second transition state in the aqueous cleavage of the Si-H bond of SiF3-H by F⁻ with NH4⁺, 3 further explicit waters, etchant at 1 mol/L, its parts already together, associative path; at this point: Si-O forms / B3LYP-D4/C-PCM / distance between the central Si and the leaving H 1.472 Å / magnitude of the imaginary wavenumber 76 cm-1 / forming Si–O bond distance 2.864 Å / angle between the forming bond and the leaving-group bond 71 deg
a single Zn adatom on TiN(111), with a full layer of F in the places of the next N, unreacted with the surface / PBEsol (remark: the same calculation in r2SCAN+rVV10 missed its lab check; an idealized termination) / adsorption energy relative to the isolated gas-phase atom (positive = exothermic) 0.02 eV
AuAl₂ (space group No. 225), Ru_Al, element-rich limits at μi = μi(pure element) or where a vacancy formation energy reaches zero, other compounds neglected / optB86b-vdW on r²SCAN geometries (remark: not checked against measurements) / dissolution energy of Ru from bulk Ru (Au-rich) 1.53 eV / dissolution energy of Ru from bulk Ru (Al-rich) 2.19 eV
rutile TiO2 (space group P42/mnm), Os on Ti's site, charge +2, spin 1, about C2h symmetry, nucleus: Ti with 6 O at 1.92 to 2.01 Å, 3.6 Å from the atom with the most spin, mean of 2 alike / r²SCAN on HSE06 geometries (remark: not checked against measurements) / CQ(⁴⁷Ti) -19.4 MHz
the reaction cyclo[C(CHCH2)CHCHCHCH]* → cyclo[C(CCH2)CHCHCHCH]* + H* on Ni-terminated δ-Ni2Si(100) (axes b < a < c) precovered with 15.3 Si per nm², 1.05 nm² cell / r²SCAN+rVV10//rev-vdW-DF2 (remark: the same calculation in rev-vdW-DF2 missed its lab check on clean surfaces' barriers; the barrier may be too high, as the path starts above the reactants' lowest state) / energy barrier for the surface reaction from the adsorbed initial state 1.87 eV / coverage-induced shift of the transition-state energy from its clean-surface value, both relative to the gas phase 1.94 eV
free-standing graphene sheet with a six-atom vacancy (one ring), N substituted at its 6 edge sites and one NO molecule on top / HSE06-D3(BJ) on r²SCAN+rVV10 geometries (remark: r2SCAN+rVV10 missed its lab check on the few such cases measured; may not be converged) / physisorption binding energy Eb (negative for a bound state) -0.030 eV
atomic Cl adsorbed on Ni/Si-terminated NiSi(111) precovered with 1.3 iPr-amd per nm², 1.54 nm² cell, iPr-amd: N,N'-diisopropylacetamidinate / rev-vdW-DF2 (remark: this method missed its lab check on clean surfaces; the clean surface's cell may differ in width) / change in E_ads with respect to the pristine surface (positive = less strongly bound) -0.03 eV
Cl interstitial in amorphous In-Ga-Zn-O (In:Ga:Zn = 3:1:1) / r2SCAN (remark: a learned potential made the glass; not checked against measurements; a lower hop is often missed; one hop doesn't show how mobile it is) / SD of the lowest hop barrier over sites, Cl hopping at charge -1 0.47 eV
antiferroelectric PbZrO₃, Gd_Pb, 4h Wyckoff site, 8 O neighbours, mean distance 2.73 Å / HSE06 (remark: this method missed its lab check) / lowest stable charge state -1 e
clean AlN(101̄0) slab, surface Al atom (bonded to 4 N, and to Zr of the adsorbate; 1.0 Å below the adsorbate-free surface's top heavy atom) beside reacted ZrCp(NMe2)3 (split into C9H17N2Zr (on Al and N) and C2H6N (on Al)), adsorbed at an areal density of 0.59/nm² / r²SCAN ΔSCF on r²SCAN+rVV10 geometries (remark: its lab check passed, but had no case like this; other products may be lower) / ΔBE(Al 2p3/2) vs. the substrate peak 0.19 eV / Al 2p3/2 BE shift from the substrate line (initial-state part only) 0.27 eV / Al 2p3/2 core-level shift from the substrate line (final-state part only) -0.08 eV
bare W(110), surface W atom (bonded to H and 10 W, and to Si of the adsorbate; level with the adsorbate-free surface's top heavy atom; one of 3 alike) beside the adsorbed product of the step SiH3* → SiH2* + H* (earlier: SiH4 dissociates at its bond to H), coverage 0.88 per nm² / r²SCAN+rVV10 (remark: the product may have lower forms) / W-H bond distance 1.99 Å / min. W-W bond distance 2.72 Å / longest W–W bond length 3.25 Å / surface–adsorbate W–Si bond length 2.47 Å
aqueous-phase hydrolysis of the Zr-O linkage by water in the Zr(OH)₃-OZr(OH)₃ cluster representing ZrO₂, 1 extra explicit H2O, pure water, hydrolysis / r²SCAN-D4/SMD//B3LYP-D4 (remark: this method missed its lab check; the change with temperature is unreliable; the metal has fewer neighbors than in many solids, so may react far more easily than its film; the metal may hold too few waters; ωB97M-V's barriers on metals are below measured ones; forms with a further bridge, which can be much lower, were left out) / log10 k (Eyring, per bond, k in s⁻¹, 80 °C, pure water) 5.5 / log10 k (Eyring, per bond, k in s⁻¹, 160 °C, pure water) 6.9
monoclinic (P21/c) ZrO₂ with La on 3.12% of cation sites and Cl on 1.56% of anion sites, 0 GPa, Zr₃₁LaO₆₃Cl quasirandom supercell, single configuration / PBEsol (remark: not checked against measurements) / E − E_Pca2_1 -47.9 meV per formula unit
amorphous InGaZnO4 with 6.9 OH per nm², reaction O-H* + ZrCl4 → O-ZrCl3* + HCl (first ligand exchange), 1.16 nm² cell / r²SCAN+rVV10 (remark: one patch of a glass that a learned potential made; other bonds change too) / TS bond length of the new H-Cl bond 1.50 Å / TS bond length of the new Zr-O bond 2.01 Å / TS bond length of the scissile O-H bond 1.26 Å / TS bond length of the scissile Zr-Cl bond 3.39 Å / lower bound on the magnitude of the TS imaginary frequency 266 cm-1
TaC (space group No. 225), Pd_C / r2SCAN (remark: not checked against measurements) / Pd impurity formation energy, referenced to bulk Pd and diamond 4.05 eV
slab model of the monoclinic Hf₀.₅Zr₀.₅O₂ (001) surface (P21/c, free-standing, 6 cation layers), planes alternating Hf and Zr, 2×1 in-plane supercell, unpassivated, 1 Be substituting Hf plus 1 O vacancy per 53 Å² surface cell, dopants in the second cation layer from the lower-vacuum-level face of the undoped film / r²SCAN+rVV10 (remark: not checked against measurements) / average change in bond vectors upon doping, cation layer 1 counted from the side whose vacuum level is higher before doping 0.05 Å / average change in bond vectors upon doping, cation layer 2 counted from the side whose vacuum level is higher before doping 0.06 Å / average change in bond vectors upon doping, cation layer 3 counted from the side whose vacuum level is higher before doping 0.10 Å / average change in bond vectors upon doping, cation layer 4 counted from the side whose vacuum level is higher before doping 0.23 Å / average change in bond vectors upon doping, cation layer 5 counted from the side whose vacuum level is higher before doping 0.73 Å / average change in bond vectors upon doping, cation layer 6 counted from the side whose vacuum level is higher before doping 0.75 Å
In-Ga-Zn oxide (amorphous, 2:1:3 metal atomic ratio), Zn atom (with a share of the trapped electrons; neighbours O at 1.97, 2.00 and 2.01 Å; nearest metal In at 2.65 Å; 2.88 Å from the defect) at an O vacancy holding one H (charge -1; as H on metal; the missing O was bonded to 1 Ga and 3 Zn; nearest metals Ga at 1.8 Å, Zn at 1.9 Å, Zn at 2.5 Å, Zn at 2.9 Å and Zn at 3.3 Å) / r2SCAN (remark: a learned potential made the glass; it may ionize in a larger cell; metals trap two of the electrons, and in HSE06 such forms are almost never as stable as charge +1) / increase in s-electron count within the atomic sphere relative to the same atom without the defect 0.07
zincblende BP (space group No. 216), Ce_B / DD-RSH-CAM (remark: not checked against measurements) / lowest stable charge state 0.00 e
monoclinic Ga₂O₃, Ti_Ga–C_O complex, charge state -1, O site with 4 Ga neighbours at 1.87–2.07 Å and Ga site with 6 O neighbours at 1.94–2.07 Å / r2SCAN / O Bader charge (mean of 4 atoms, 3.1 Å from defect centre) -1.31 e / Bader charge of one O atom 3.2 Å from the defect center -1.30 e / O Bader charge (mean of 2 atoms, 3.8 Å from defect centre) -1.31 e / Bader charge of one O atom 4.0 Å from the defect center -1.31 e
aqueous-phase reaction of F⁻ with Si(OH)₃-SiH₂OH (Si cluster model) that breaks the Si-Si bond, 3 additional explicit water molecules, 1 M etchant, associative mechanism / ωB97M-V/C-PCM//B3LYP-D4 (remark: this method missed its lab check) / G_rel of intermediate 2 after bond scission and attachment of a new group to the center (25 °C, reference: separated reactants) 14.8 kJ/mol / Gibbs free energy of TS3 (H transfer) relative to the separated reactants at 25 °C 19.6 kJ/mol
bare (110)-oriented Mo, band of the bend of CH bonded to two C and two Mo (mixed with the skeletal bend at CH bonded to two C and two Mo; the 7th highest in wavenumber of 7 such; 3 modes per cell) at the reacting site after the step RuCp2 → Ru(C5H5)* + C5H5*, cell covering 1.1 square nanometres / r²SCAN+rVV10 (remark: not checked against measurements; the product may have lower forms) / IR band intensity per simulation cell (electric field along the surface normal) 1.1 km/mol
fragmentation of an isolated Y(NCO)₃ molecule into Y(NCO)₂⁻ and NCO upon electron attachment / B2GP-PLYP-D3(BJ)//ωB97X-D3(BJ) (remark: not checked against measurements) / thermochemical threshold at 0 K 3.77 eV
lone In adatom at a square-microfaceted A step on Co(0001) / RPBE / first-neighbor distance to Co at the foot of the step 2.69 Å / QTAIM charge at the foot of the step 0.27 e / absolute Hirshfeld spin magnetic moment at the base of the step 0.12 μ_B
entrance-channel complex of the gas-phase Al(CH₃)₂Cl + SiH(CH₃)₃ → AlH(CH₃)Cl + Si(CH₃)₄ exchange reaction, singlet spin state / ωB97X-D3(BJ) / Si–C distance (bond formed in the reaction) 3.89 Å / Si-C Mayer bond order (bond formed by the reaction) 0.00